First-principles data

- HMgSbSr in P3m1, no. 156: DFT-r2SCAN largest squared coupling factor for thickness-extensional (TE) vibration of a plate 20.5 %, highest effective piezoelectric coefficient d_33 along any direction 39.1 pC/N, largest e_33 over all crystal orientations 1.12 C m⁻², largest transverse piezoelectric stress coefficient e31,f of a film clamped in plane 0.72 C m⁻², maximum piezoelectric voltage constant g_33 over all directions 215.8 mV m/N, maximum energy harvesting figure of merit e31,f²/ε 3.3 GPa